With PBE0-D3(BJ)//ωB97X-D3(BJ), we obtain for the gas-phase dissociative electron attachment e⁻ + GaMe2(OH2) → GaMe2⁻ + H2O (remark: not checked against measurements) a thermochemical threshold at 0 K of -0.60 eV. Calculations on the gas-phase dissociative electron attachment e⁻ + CuCp(NH3) → Cu(NH3) + Cp⁻ with PBE0-D3(BJ)//ωB97X-D3(BJ) (remark: not checked against measurements) yield a thermochemical threshold at 0 K of 1.36 eV. With CCSD(T)//ωB97X-D3(BJ), we obtain for the gas-phase ion-pair formation e⁻ + Si(O)HMe → Si(O)H⁺ (rearranged) + CH3⁻ + e⁻ (remark: not checked against measurements) a thermochemical threshold at 0 K of 9.79 eV. Calculations on the gas-phase ion-pair formation e⁻ + CH2F2 → CHF2⁺ + H⁻ + e⁻ with CCSD(T)//ωB97X-D3(BJ) (remark: not checked against measurements) yield a thermochemical threshold at 0 K of 12.27 eV. Calculations on the EI fragmentation AlCl2(NH3) + e⁻ → [NH3]⁺ + AlCl2 + 2e⁻ (gas phase) with PBE0-D3(BJ)//ωB97X-D3(BJ) (remark: not checked against measurements) yield a thermochemical threshold at 0 K of 11.21 eV. With B2GP-PLYP-D3(BJ)//ωB97X-D3(BJ), we obtain for O-atom loss on electron ionization of gaseous RuO2Br2 (products: RuOBr2⁺ + O + 2 e⁻) (remark: not checked against measurements; spin-contaminated) a thermochemical threshold at 0 K of 13.70 eV. With B2GP-PLYP-D3(BJ)//ωB97X-D3(BJ), we obtain for the gas-phase EI fragmentation pathway GeCl3(NH2) + e⁻ → GeCl2(NH2) + Cl⁺ + 2e⁻ (remark: not checked against measurements) a thermochemical threshold at 0 K of 16.72 eV. With ωB97M-V//ωB97X-D3(BJ), we obtain for the gas-phase EI fragmentation pathway CBr2I2 + e⁻ → CBr2I + I⁺ + 2e⁻ a thermochemical threshold at 0 K of 11.91 eV. With PBE0-D3(BJ)//ωB97X-D3(BJ), we obtain for the gas-phase dissociative ionization e⁻ + NHiPr → NiPr + H⁺ + 2 e⁻ (parent molecule: isopropylaminyl radical) (remark: not checked against measurements) a thermochemical threshold at 0 K of 17.19 eV. Calculations on H-atom loss on electron ionization of gaseous CHF2I (products: CF2I⁺ + H + 2 e⁻) with ωB97M-V//ωB97X-D3(BJ) yield a thermochemical threshold at 0 K of 12.19 eV. With B2GP-PLYP-D3(BJ)//ωB97X-D3(BJ), we obtain for the gas-phase EI fragmentation pathway HfHF + e⁻ → HfH + F⁺ + 2e⁻ (remark: not checked against measurements) a thermochemical threshold at 0 K of 24.14 eV. Calculations on dissociative electron attachment to gas-phase CF3CN forming CN⁻ and CF3 (parent molecule: trifluoroacetonitrile) with r2SCAN-D4//ωB97X-D3(BJ) (remark: not checked against measurements) yield a thermochemical threshold at 0 K of 0.84 eV. Calculations on the gas-phase dissociative electron attachment e⁻ + Al(EtCp)Me2 → AlMe2 + EtCp⁻ with B2GP-PLYP-D3(BJ)//ωB97X-D3(BJ) (remark: not checked against measurements) yield a thermochemical threshold at 0 K of 1.62 eV. Calculations on the reaction TaFCl(g) + e⁻ → TaCl⁺(g) + F⁻(g) + e⁻ with PBE0-D3(BJ)//ωB97X-D3(BJ) (remark: not checked against measurements; a ground state's spin is unsure) yield a thermochemical threshold at 0 K of 10.77 eV. With ωB97M-V//ωB97X-D3(BJ), we obtain for the gas-phase DEA reaction ZrF3Cl + e⁻ → ZrF2Cl + F⁻ (remark: not checked against measurements) a thermochemical threshold at 0 K of 3.29 eV. With ωB97M-V//ωB97X-D3(BJ), we obtain for the gas-phase ion-pair formation e⁻ + SiCl2(OSiH3) → SiCl2⁻ + SiH3O⁺ (rearranged) + e⁻ (remark: not checked against measurements) a thermochemical threshold at 0 K of 8.67 eV. Calculations on the gas-phase DEA reaction ZnHBr + e⁻ → ZnH + Br⁻ with PBE0-D3(BJ)//ωB97X-D3(BJ) (remark: not checked against measurements) yield a thermochemical threshold at 0 K of 0.76 eV. With B2GP-PLYP-D3(BJ)//ωB97X-D3(BJ), we obtain for the gas-phase dissociative electron attachment e⁻ + InH2(OH) → InH2⁻ + OH (remark: not checked against measurements) a thermochemical threshold at 0 K of 2.61 eV. With ωB97M-V//ωB97X-D3(BJ), we obtain for the EI fragmentation SnH3(NH2) + e⁻ → [NH2]⁺ + SnH3 + 2e⁻ (gas phase) (remark: not checked against measurements) a thermochemical threshold at 0 K of 14.23 eV. Calculations on the gas-phase dissociative ionization e⁻ + AlCl2(NEtMe) → AlCl(NEtMe)⁺ (rearranged) + Cl + 2 e⁻ with CCSD(T)//ωB97X-D3(BJ) (remark: not checked against measurements) yield a thermochemical threshold at 0 K of 11.73 eV. Calculations on the gas-phase ion-pair formation e⁻ + ZrF2(NMe2)2 → ZrF(NMe2)2⁺ + F⁻ + e⁻ with r2SCAN-D4//ωB97X-D3(BJ) (remark: not checked against measurements) yield a thermochemical threshold at 0 K of 9.21 eV. Calculations on the gas-phase dissociative ionization e⁻ + BCl3(NCMe) → BCl2(NCMe) + Cl⁺ + 2 e⁻ (NCMe: acetonitrile) with r2SCAN-D4//ωB97X-D3(BJ) (remark: not checked against measurements) yield a thermochemical threshold at 0 K of 16.45 eV. Calculations on the gas-phase ion-pair formation e⁻ + Ru(cod)(CO)2 → Ru(CO)2⁻ + cod⁺ + e⁻ (cod: 1,5-cyclooctadiene) with r2SCAN-D4//ωB97X-D3(BJ) (remark: not checked against measurements) yield a thermochemical threshold at 0 K of 9.63 eV. Calculations on the gas-phase DEA reaction SiF2ClI + e⁻ → SiF2Cl + I⁻ with CCSD(T)//ωB97X-D3(BJ) (remark: not checked against measurements) yield a thermochemical threshold at 0 K of 0.33 eV.